formula & symmetry & system & method & remark & mean electron mass [electron masses] \\
\hline
Sn3SiO8 & P3m1 & - & r2SCAN meta-GGA & - & 0.40 \\
monoclinic BiGa$_{2}$Mg$_{4}$SbN$_{8}$ & Pm, No. 6 & - & optPBE-vdW & doubtful: the gap is so narrow that the bands may be inverted & 0.09 \\
RbInBr2 & C2/c & - & LAK & - & 0.59 \\
monoclinic SnPbCdZnK$_{4}$ & Cm, No. 8 & - & r2SCAN meta-GGA & doubtful: the gap is so narrow that the bands may be inverted & 0.50 \\
Pb2Sb2O4ICl & Amm2 & - & DFT-LDA & - & 0.31 \\
monoclinic CdPb$_{2}$SSe$_{2}$ & C2, No. 5 & - & GGA-PBEsol & doubtful: it relaxed to a cell whose proportions differ from the given one's by over 8% & 0.17 \\
BaSrTi2O6 & R3m & - & DFT-LDA & - & 0.58 \\
SrSiF & C2/m & - & GGA-PBEsol & doubtful & 0.29 \\
monoclinic CuSO$_{4}$ (copper(II) sulfate) & P2$_{1}$/m, No. 11 & 2D form, thickness 1 layer & rVV10 & not the ground state; doubtful & 5.84 \\
RbSr2TaO5 & Immm & - & MS-PBEl & - & 1.15 \\
monoclinic SnZrSSe$_{3}$ & Pm, No. 6 & - & r²SCAN+D3(BJ) & - & 0.82 \\
monoclinic ordered In$_{0.5}$Ga$_{0.5}$Se$_{0.75}$Te$_{0.25}$ & Pm, No. 6 & - & r²SCAN+D3(BJ) & - & 0.12 \\
orthorhombic ordered Pb$_{4}$MgTe$_{0.5}$S$_{2.5}$Se$_{2}$ & Amm2, No. 38 & - & SCAN+rVV10 & - & 0.33 \\
monoclinic ordered AgIn$_{0.5}$Ga$_{0.5}$S$_{2}$ & C2/m, No. 12 & - & r2SCAN meta-GGA & - & 0.19 \\
NaCu3ZrTe2S2 & Cmm2 & - & WC & - & 0.37 \\
orthorhombic ordered Sn$_{1.5}$Ge$_{1.5}$N$_{4}$ & Imm2, No. 44 & - & GLLB-SC & - & 0.15 \\
orthorhombic BaSnO$_{2}$ (barium tin oxide) & Pmmn, No. 59 & - & MS0 & doubtful & 0.95 \\
monoclinic RbMgMnCl$_{6}$ (rubidium magnesium manganese chloride) & C2, No. 5 & - & GGA-PBEsol & doubtful & 4.50 \\
rhombohedral AcNaPo$_{2}$ & R$\bar{3}$m, No. 166 & - & GGA-PBEsol & - & 0.39 \\
orthorhombic AlAsO$_{4}$ (aluminium arsenate) & Cmmm, No. 65 & - & vdW-DF-cx & - & 0.30 \\
triclinic In$_{3}$Hg$_{2}$Li$_{3}$Se$_{3}$S$_{5}$ & P1, No. 1 & - & GGA-PBEsol & - & 0.17 \\
tetragonal Cs$_{2}$MgBr$_{4}$ (cesium magnesium bromide) & I4/mmm, No. 139 & - & GGA-PBEsol & - & 0.35 \\
tetragonal AgSbHF$_{5}$ & I4mm, No. 107 & - & HLE17 & - & 0.64 \\
orthorhombic ordered CdS$_{0.6}$Te$_{0.4}$ & Imm2, No. 44 & - & HISS & - & 0.15 \\